Computed values

- zircon-type hafnium silicate, P at the Si position (PSi), charge -1, atom: O with 1 P at 1.57 Å and 2 Hf at 2.20 to 2.24 Å, 1.6 Å from the defect: r2SCAN ΔSCF (remark: such values missed their lab check) ΔEB(O 1s) relative to the perfect crystal 0.24 eV, initial-state O 1s binding-energy shift with respect to the pristine crystal 0.38 eV, core-hole screening component of the oxygen 1s XPS chemical shift vs. the defect-free crystal -0.14 eV